rev-vdW-DF2//r²SCAN+rVV10 gives the reaction O-H* + AlMe2(OiPr) → O-AlMe(OiPr)* + CH4 (AlMe2(OiPr) = isopropoxodimethylaluminium) at a full inhibitor layer of (dimethylamino)trimethylsilane (bound by SiMe3(NMe2) + H* → SiC3H9* + C2H7N; 2.7 per nm²) on amorphous Al2O3 with 7.2 OH per nm² (1.11 nm² cell) (remark: not checked against measurements; one patch of a glass that a learned potential made; the slab has a lower form) a transition-state energy (relative to the separated reactants) of 0.19 eV, an activation barrier (from the adsorbed state) of 1.22 eV, a shift of the transition-state energy by the inhibitor (inhibited less uninhibited surface, each at its best site) of 1.79 eV, a reaction energy (from the separated reactants to the adsorbed products) of -1.94 eV and a reaction energy (from the separated reactants to the separated products) of -1.82 eV. rev-vdW-DF2//r²SCAN+rVV10 gives the reaction [C4H9S]* + MoCl5 → Cl* + [C4H9S]MoCl4 at a full inhibitor layer of butanethiol (bound by BuSH → C4H9S* + H*; 0.8 per nm²) on bare amorphous HfO2 (1.19 nm² cell) (remark: not checked against measurements; one patch of a glass that a learned potential made) a transition-state energy (relative to the separated reactants) of -1.18 eV, an activation barrier (from the adsorbed state) of 1.12 eV, a reaction energy (from the separated reactants to the adsorbed products) of -1.88 eV and a reaction energy (from the separated reactants to the separated products) of -0.87 eV.